Calculated properties

Task: estimate the r2SCAN result for Cu$_2$Au$_8$Sn (space group Cmmm).
Answer: plasma frequency 5.81 eV, rms Fermi velocity 9.03 ×10⁵ m/s, resistivity times mean free path 13.8 ×10⁻¹⁶ Ω m², lowest plasma frequency 5.33 eV, highest plasma frequency 6.06 eV and resistivity times mean free path along best axis 13.0 ×10⁻¹⁶ Ω m²

Task: estimate the r²SCAN+rVV10 shifted to the HSE06 gap result for Pu$_2$Cl$_8$F (space group P$\bar{1}$).
Answer: calculated onset above band gap 0.06 eV, onset of direct absorption at 10 per μm 2.31 eV, direct absorption at 589 nm 2.7 per μm and efficiency of an ideal solar cell 0.5 μm thick by direct absorption 22.4 %

Q: What does r2SCAN give for TaIrAu (space group Imm2)?
A: The states at the Fermi level is 0.44 per eV per atom.

Task: estimate the r²SCAN+U result for Sr$_6$BiFe(BO$_3$)$_6$ (space group R$\bar{3}$).
Answer: hole mass (in the ab plane) 20 m_e and hole mass (along c) 1.9 m_e

Q: What does HSE06 give for ScInCl$_6$ (space group C2)?
A: The calculated least direct gap is 4.86 eV and the calculated band gap with spin-orbit coupling is 4.83 eV.

Task: estimate the r2SCAN result for Na$_3$LiTi$_2$O$_6$ (space group C2/m).
Answer: energy above hull 0.0 meV/atom, cohesive energy 5.32 eV/atom and density 3.58 g/cm³

Task: estimate the r2SCAN result for Ag$_3$Zn$_2$F$_7$ (space group I4/mmm).
Answer: r2SCAN gap without the coupling 1.68 eV

Q: What does r2SCAN give for Pt (space group Im$\bar{3}$m) (remark: elastically unstable)?
A: The elastic constant (C11) is 200 GPa, the elastic constant (C12) is 292 GPa and the elastic constant (C44) is 162 GPa.